Computed values

Within GGA-PBEsol, YScIn2Al2N6 (P3m1) (1 + 1 superlattice) is found to have a heat of formation of -0.9 eV per atom. Within GGA-PBEsol, sinoite (disilicon dinitride oxide) is found to have an average electron effective mass of 0.60 m₀. A 2D slab of niobium diselenide (two layers, turned 180°, Se over Nb) was studied in LDA, where its electronic DOS in a window of about ±0.2 eV centered on the Fermi energy equals 0.884 states/eV per atom. Within r2SCAN+rVV10, Li2Mg2BiAs (P21/m) (4 + 4 superlattice) is found to have an electronic DOS in a window of about ±0.4 eV centered on the Fermi energy of 0.107 states/eV per atom. Within GGA-PBE, PtNiGe2 (Pmn2_1) is found to have a heat of formation of -0.4 eV per atom. A sheet of Bi2SeTe2 (two layers, turned 180°, Te over Bi) was studied in HSE06, where its computed band gap equals 0.9 eV. Within SevenNet-l3i5 (machine-learned potential), MoGeSi (I4mm) is found to have a bulk modulus of 201 GPa. Within RPBE+D3, a 2D slab of ordered In0.5Ga0.5S0.5Se0.5 (two layers, parallel, Se over S) (remark: doubtful) is found to have an electron affinity χ of 5.0 eV.